compound; space group; system; lab value; method; remark; result
Cu₂RuS₃; Cc, #9; -; -; r²SCAN+rVV10; -; cell volume per atom 17.3 Å³/atom
D022 TiAl3; I4/mmm; -; formation enthalpy = -146.44 kJ/mol (298 K); r2SCAN meta-GGA; -; formation enthalpy -0.43 eV per atom
Ti₄Fe₃Zn₅; P-6m2, #187; -; -; DFT (PBEsol); -; calculated VBM–CBM gap 0.00 eV
Y₄Ge; P-3m1, #164; -; -; r2SCAN meta-GGA; the magnetic order is undecided; "largest local moment 0.29 Bohr magnetons; magnetisation μ0M 0.00 T; spin polarization ratio at the Fermi energy (absolute value) 0.00 %; energy of the lowest non-ferromagnetic order relative to the ferromagnetic state -3 meV per magnetic atom"
SrCoAs2O7; P21/c; -; -; r²SCAN+U; -; "G-modulus 34 GPa; E-modulus 86 GPa"
BaHfSe₃; Pnma, #62; start: r²SCAN; -; G₀W₀@r²SCAN; -; "min. Eg^dir (G0W0, r2SCAN start) 1.52 eV; minimum direct gap minus fundamental gap from G0W0 on top of r2SCAN 0.00 eV"
MnScN2; I41/amd; -; -; HSE06 hybrid DFT; -; "calculated minimum vertical gap between the valence and conduction bands 2.02 eV; density ρ 5.03 g/cm³"
Ti₃SiO; Cmcm, #63; -; -; r2SCAN meta-GGA; -; cell volume per atom 13.0 Å³/atom
TiRuO₄; I4₁md, #109; -; -; HSE06 hybrid DFT; -; average altermagnetic spin splitting (HSE06) 0.190 eV
LiSc2S3; P-3m1; -; -; r2SCAN meta-GGA; -; "density ρ 3.00 g/cm³; energy relative to the most stable decomposition products 18 meV atom⁻¹; cohesive energy 5.13 eV per atom; Fermi-level density of states 0.26 per eV per atom"
Mn2NF; I41/amd; -; -; r2SCAN meta-GGA; -; "largest local moment 3.85 Bohr magnetons; magnetisation μ0M 0.00 T; energy of the lowest non-ferromagnetic order relative to the ferromagnetic state -386 meV per magnetic atom"
MnCo₂Ga₅; R-3m, #166; -; -; r2SCAN meta-GGA; -; cell volume per atom 15.0 Å³/atom